| Formula | System | Theory | Remark | Thermochemical threshold E_th(0 K) [eV] |
|---|---|---|---|---|
| gas-phase dissociative ionization e⁻ + HNMe2 → NMe2⁺ + H + 2 e⁻ | parent molecule: dimethylamine | CCSD(T)//ωB97X-D3(BJ) | a ground state's spin is unsure; the ion is taken intact, though it has a lower isomer | 12.90 |
| the gas-phase dissociative electron attachment e⁻ + YCl3(PH3) → YCl3⁻ + PH3 | - | PBE0-D3(BJ)//ωB97X-D3(BJ) | not checked against measurements | -0.67 |
| gas-phase dissociative ionization e⁻ + SiCl3(NHMe) → SiCl2(NHMe) + Cl⁺ + 2 e⁻ | - | PBE0-D3(BJ)//ωB97X-D3(BJ) | not checked against measurements | 17.61 |
| dissociation of an isolated CFCl₂Br molecule into CFClBr and Cl⁻ upon capture of a free electron | - | CCSD(T)//ωB97X-D3(BJ) | not checked against measurements | -0.35 |
| process C₅F₁₂(g) + e⁻ → CF₃CF₂CFCF₂CF₃(g) + F⁺(g) + 2e⁻ | parent molecule: perfluoropentane | B2GP-PLYP-D3(BJ)//ωB97X-D3(BJ) | this method's mean absolute error is over its lab check's limit | 22.08 |
| the gas-phase dissociative ionization e⁻ + TiCl(NH2) → Ti(NH2)⁺ + Cl + 2 e⁻ | - | B2GP-PLYP-D3(BJ)//ωB97X-D3(BJ) | not checked against measurements | 11.32 |
| the gas-phase dissociative electron attachment e⁻ + SiF4(NMe3) → SiF4⁻ + NMe3 | - | r2SCAN-D4//ωB97X-D3(BJ) | not checked against measurements | 0.74 |
| formation of the MgBr⁺/NH₂⁻ ion pair in electron collisions with free MgBr(NH₂) molecules | - | PBE0-D3(BJ)//ωB97X-D3(BJ) | not checked against measurements | 10.49 |
| gas-phase ion-pair formation e⁻ + SiH2(SiMe3) → SiH(SiMe3)⁺ + H⁻ + e⁻ | - | B2GP-PLYP-D3(BJ)//ωB97X-D3(BJ) | not checked against measurements | 9.99 |
| gas-phase dissociative electron attachment e⁻ + butyrolactone → C4H5O2⁻ (SMILES O=C1[CH]CCO1) + H | parent molecule: γ-butyrolactone | r2SCAN-D4//ωB97X-D3(BJ) | not checked against measurements | 2.29 |
| reaction C₂F₃Cl(g) + e⁻ → CFClCF⁺(g) + F⁻(g) + e⁻ | parent molecule: chlorotrifluoroethylene | B2GP-PLYP-D3(BJ)//ωB97X-D3(BJ) | not checked against measurements; a ground state's spin is unsure | 11.66 |
| the gas-phase dissociative ionization e⁻ + Ir(NH2)3 → Ir(NH2)2 + NH2⁺ + 2 e⁻ | - | r2SCAN-D4//ωB97X-D3(BJ) | not checked against measurements; includes a large, rough spin-orbit shift | 14.49 |
| the gas-phase ion-pair formation e⁻ + AgCl(C2H4) → AgCl⁻ + C2H4⁺ + e⁻ | - | CCSD(T)//ωB97X-D3(BJ) | not checked against measurements | 10.09 |
| gas-phase negative ion formation via e⁻ + MoSCl₄ → MoSCl₃⁻ + Cl | - | PBE0-D3(BJ)//ωB97X-D3(BJ) | not checked against measurements | -0.93 |
| reaction NHBr(g) + e⁻ → NH⁺(g) + Br⁻(g) + e⁻ | - | ωB97M-V//ωB97X-D3(BJ) | not checked against measurements; a ground state's spin is unsure | 12.30 |
| process ReO₂(g) + e⁻ → ReO(g) + O⁺(g) + 2e⁻ | - | r2SCAN-D4//ωB97X-D3(BJ) | not checked against measurements; a ground state's spin is unsure; lacks the spin-orbit correction | 20.97 |
| the gas-phase dissociative electron attachment e⁻ + Ni(EtCp)H → Ni(EtCp)⁻ + H | - | r2SCAN-D4//ωB97X-D3(BJ) | not checked against measurements; a ground state's spin is unsure | 2.33 |
| dissociation of an isolated TiFCl molecule into TiCl and F⁻ upon capture of a free electron | - | r2SCAN-D4//ωB97X-D3(BJ) | not checked against measurements | 3.11 |
| the gas-phase dissociative ionization e⁻ + IrF2Cl → IrFCl + F⁺ + 2 e⁻ | - | CCSD(T)//ωB97X-D3(BJ) | not checked against measurements | 20.58 |
| the gas-phase dissociative ionization e⁻ + CF3SH → CF2SH + F⁺ + 2 e⁻ | parent molecule: trifluoromethanethiol | B2GP-PLYP-D3(BJ)//ωB97X-D3(BJ) | not checked against measurements | 22.43 |
| gas-phase negative ion formation via e⁻ + GeCl₂I₂ → GeClI₂⁻ + Cl | - | CCSD(T)//ωB97X-D3(BJ) | not checked against measurements | -0.19 |
| dissociative electron attachment to gas-phase SbH₂(vinyl) yielding SbH₂⁻ and neutral C₂H₃ | - | ωB97M-V//ωB97X-D3(BJ) | not checked against measurements | 1.41 |
| reaction SiClBrI₂(g) + e⁻ → SiClI₂⁺(g) + Br⁻(g) + e⁻ | - | PBE0-D3(BJ)//ωB97X-D3(BJ) | not checked against measurements | 7.82 |
| the gas-phase dissociative ionization e⁻ + SiCl3(NEtMe) → SiCl3⁺ + NEtMe + 2 e⁻ | - | r2SCAN-D4//ωB97X-D3(BJ) | not checked against measurements | 11.73 |
| the gas-phase ion-pair formation e⁻ + InMe(OEt) → InMe⁺ + OEt⁻ + e⁻ | - | PBE0-D3(BJ)//ωB97X-D3(BJ) | not checked against measurements | 7.57 |
| gas-phase negative ion formation via e⁻ + CoCl(CO)₃ → Co(CO)₃⁻ + Cl | - | PBE0-D3(BJ)//ωB97X-D3(BJ) | not checked against measurements; the double hybrid and the other functionals disagree; a ground state's spin is unsure | 1.94 |
| process SOF(g) + e⁻ → SF(g) + O⁺(g) + 2e⁻ | - | CCSD(T)//ωB97X-D3(BJ) | not checked against measurements | 18.79 |
| gas-phase dissociative electron attachment e⁻ + ZrMe(OMe) → ZrMe⁻ + OCH3 | - | ωB97M-V//ωB97X-D3(BJ) | not checked against measurements; a ground state's spin is unsure | 4.25 |
| CrOF⁺ + F + 2e⁻ channel in electron ionization of gaseous CrOF₂ | - | B2GP-PLYP-D3(BJ)//ωB97X-D3(BJ) | not checked against measurements; spin-contaminated | 14.48 |
| the gas-phase ion-pair formation e⁻ + Rh(C5Me5) → Rh⁻ + C5Me5⁺ + e⁻ | - | B2GP-PLYP-D3(BJ)//ωB97X-D3(BJ) | not checked against measurements; an atom's spin-orbit lowering may be too small | 8.85 |
| gas-phase dissociative ionization e⁻ + n-C3F7 → C2F4⁺ + CF3 + 2 e⁻ | parent molecule: heptafluoropropyl radical | r2SCAN-D4//ωB97X-D3(BJ) | not checked against measurements | 11.34 |
| the gas-phase dissociative ionization e⁻ + B(vinyl)Cl2 → B(vinyl)Cl + Cl⁺ + 2 e⁻ | - | CCSD(T)//ωB97X-D3(BJ) | not checked against measurements | 18.09 |